First-principles data

compound & symmetry & system & functional & remark & electron affinity [eV] \\
\hline
ordered Ba$_{0.8}$Ca$_{0.2}$Te & - & slab cut parallel to the (11-20) plane, ~10 Å slab cut parallel to {110} of the cubic parent structure, with Pb occupying the outermost Ba sites & DFT (LDA) & - & 4.41 \\
SbP & R3m & sheet, 1 layer & TPSS & doubtful & 3.46 \\
CaFeO$_{2}$Cl & C2/m & (100) slab, thickness t = 14.1 Å & HSE03 & not the ground state; doubtful: this k-mesh is coarse for a metal & 4.82 \\
SrPb$_{2}$O$_{2}$Cl$_{2}$ & C2/m & nanosheet, 3 layers thick & rVV10 & - & 3.66 \\
MgZn$_{2}$Te$_{3}$ & C222$_{1}$ & (110) slab, thickness t = 11.8 Å & AM05 & - & 3.39 \\
SrBi2O6 & P63/mcm & (10-11) surface, 8.8 Å film & EV93 & - & 5.60 \\
SrV2O6 & C2/m & (010) surface, 3.6 Å film & DFT-PBEsol & - & 4.60 \\
SnTe$_{5}$ & P2/m & (100) slab, thickness t = 5.5 Å & optPBE-vdW & - & 5.63 \\
Cs2Y2S3Te & P3m1 & (11-20) surface, 10.3 Å film & DFT-PBEsol & - & 2.23 \\
In$_{2}$GaP$_{2}$As & Cm & (010) slab, thickness t = 8.2 Å & HSE03 & - & 3.73 \\
ordered Cd$_{0.75}$Hg$_{0.25}$Te & P3m1 & (11-20) slab, thickness t = 9.2 Å & DFT-HSE06 & - & 3.71 \\
FrK$_{2}$As & Fm-3m & (110) slab, thickness t = 8.8 Å & DFT-r2SCAN & - & 2.33 \\
BaPdO$_{3}$ & C2/m & (100) slab, thickness t = 9.7 Å & DFT-HSE06 & - & 1.58 \\
ZrSHCl & R3m & sheet, 2 layers & r2SCAN+D3(BJ) & doubtful & 5.84 \\
GeTe & - & point defect Se$_{Te}$ in a sheet, x_Se = 6.25% & DFT-r2SCAN & doubtful & 3.50 \\
Tl$_{2}$HSBr & - & slab cut parallel to the (100) plane, thickness ≈ 12 Å, indices referred to the ordered cell & DFT (LDA) & - & 3.36 \\
Mg$_{2}$BN$_{2}$Br & C2/c & (001) slab, thickness t = 12.2 Å & DFT-PBEsol & - & 2.92 \\
Ba$_{2}$InO$_{3}$Br & P4/nmm & (100) slab, thickness t = 8.5 Å & DFT-r2SCAN & - & 3.13 \\
Rb$_{2}$N$_{3}$I & P4/mbm & (100) slab, thickness t = 6.2 Å & DFT-r2SCAN & - & 1.04 \\
Li$_{2}$CaAg$_{2}$P$_{2}$ & R-3m & (10-11) slab, thickness t = 10.9 Å & HSE12 & doubtful: this k-mesh is coarse for a metal & 2.76 \\
PbSnO$_{3}$ & R-3 & (11-20) slab, thickness t = 10.9 Å & r2SCAN+rVV10 & - & 3.37 \\
Sr$_{3}$V$_{2}$O$_{8}$ & C2 & (100) slab, thickness t = 4.4 Å & DFT-HSE06 & - & 1.35 \\
YScIn$_{2}$N$_{4}$ & I-4m2 & (100) slab, thickness t = 4.7 Å & vdW-DF3-opt1 & - & 3.29 \\
ordered W$_{0.5}$Mo$_{0.5}$S$_{0.5}$Se$_{1.5}$ & Pmc2$_{1}$ & nanosheet, 3 layers thick & HSE06+D3 & doubtful & 4.33 \\